First-principles data

With r²SCAN, we obtain for BaPdIn2 [Cmcm] a net magnetic moment μ of 0.0 Bohr magnetons per atom. Calculations on CdZnAsCl [Pna2_1] with r²SCAN yield a G of 12 GPa and an elastic modulus (E) of 31 GPa. With HSE, we obtain for Cs6PdI4 [R-3c] a calculated E_g of 1.7 eV. With an optimally tuned hybrid (PBE-based, with a spin-orbit correction), we obtain for Sr2CaO3 [P-3m1] a calculated optimally tuned hybrid-functional separation between the lowest direct gap and the fundamental gap of 0.19 eV. Calculations on Si2S3 [P-31m] with r2SCAN+rVV10 yield a K_0 of 24 GPa. Calculations on Ga3Al2O6(AsO4) [R-3] with r2SCAN+rVV10 yield a formation energy per atom of -2.3 eV per atom. Calculations on Sr2AlV2O9 [P2_1/m] with r2SCAN+U yield a formation energy per atom of -2.8 eV per atom. With r²SCAN, we obtain for MgBeTe2 [Pna2_1] a K_0 of 47 GPa. With r²SCAN, we obtain for the (110) surface of TiMo2P [I-42m] a work function Φ of 3.7 eV. With the study of a defect (r2SCAN+rVV10, against HSE06's band edges), we obtain for potassium on the barium site (KBa) in BaLaHOF2 [P4/nmm] an impurity formation energy for a Fermi level at the center of the band gap of 1.44 eV. With HSE, we obtain for CsNdTe2 [R-3m] (remark: 4f levels left out) a calculated lowest direct bandgap of 2.63 eV and a calculated band-gap energy (incl. SOC) of 1.59 eV. Calculations on Mg2ScO2(BO3) [P2/m] with HSE yield a calculated lowest direct bandgap of 5.18 eV. With r²SCAN, we obtain for RbBa2PO3NF [P21/c] a cell volume per atom of 17 Å^3/atom. Calculations on Na6O(CO3)2(10-14) surface [R-3] with r²SCAN yield a surface energy σ of 0.3 J/m^2. With r2SCAN+rVV10, we obtain for ZnSe [Pbam] a formation energy per atom of -0.8 eV per atom. Experiment gives ZnSe (F-43m) a formation enthalpy of -163 kJ/mol, or -0.846 eV/atom. Calculations on gallium on the silicon site (GaSi) in Be5Al6Si5As16 [P-4] with a hydrogen-like model (on r2SCAN's band mass) (remark: a hydrogen-like estimate) yield a Ga acceptor level above the valence band maximum of 0.08 eV and a deepest defect energy level (above the VBM or below the CBM, whichever is closer) of 0.08 eV. Calculations on Ti4CuAu3 [P4/nmm] with r²SCAN yield a K_0 of 154 GPa. Calculations on Cu5ZnRuV6O23 [P21] with r2SCAN+U+rVV10 yield a cell volume per atom of 12 Å^3/atom. Calculations on NaGeP [P63mc] with r2SCAN+rVV10 yield a K_0 of 46 GPa. Calculations on Sc3Ti2Pt3 [P6_3/mcm] with a learned potential, on a structure that the potential relaxed and DFT didn't yield a volume after relaxation with a machine-learning interatomic potential instead of DFT of 17.77 Å^3/atom, an E_f (MLIP energy and geometry, not DFT-relaxed) of -0.975 eV per atom and a machine-learned force field energy above the hull of competing phases (MLFF-optimised geometry, not optimised by DFT) of 11 meV/atom. With r2SCAN+U+rVV10, we obtain for NaNi2AlO6 [C2/m] a formation energy per atom of -1.6 eV per atom. Calculations on CdAl2SiN4 [Cmc2_1] with HSE yield a cell volume per atom of 11 Å^3/atom. With r²SCAN, we obtain for InTaN2 [Pna2_1] a net magnetic moment μ of 0.0 Bohr magnetons per atom. Calculations on ordered Mg0.5Zn0.5O [P4/mmm] with r²SCAN yield a net magnetic moment μ of 0.0 Bohr magnetons per atom. Calculations on PdPt5 [P-3m1] with r2SCAN, with faces that a learned potential relaxed and DFT didn't yield an energy of formation of a 5 nm nanocrystal based on surface slabs optimised with an ML potential instead of DFT of 0.270 eV per atom. Calculations on CoNiSi [Pmc2_1] with r²SCAN yield a formation energy per atom of -0.4 eV per atom. Calculations on the (110) surface of CuInSnS4 [Imma] with r²SCAN (remark: may be polar) yield a surface energy σ of 0.5 J/m^2. With r²SCAN, we obtain for the (010) surface of Nd2Ni2In [Cmmm] (remark: on the Nd side of (010), next to Nd and Ni) a r²SCAN barrier height ΔE‡ for dissociating adsorbed N2 of 1.18 eV, a N2 dissociation TS energy (r2SCAN) of -0.13 eV and a r2SCAN dissociative adsorption energy of N2 (adjacent fragments) of -1.93 eV. Calculations on Na2CuV2O8 [P2_1] with r2SCAN+U yield a G of 15 GPa and an elastic modulus (E) of 39 GPa. With r²SCAN, we obtain for L21 Ru2TiGe(110) surface a surface energy σ of 2.4 J/m^2. Calculations on CaSiAs2 [I-42d] with HSE06 with spin-orbit coupling where it matters, averaged at 300 K, over all directions yield a ⟨m_h*⟩ (HSE06) of 0.32 m0. With GGA-PBEsol, we obtain for TiTaVCo3Sn2Bi(010) surface [Cm] (ISPIN = 1) a surface energy σ of 2.1 J/m^2.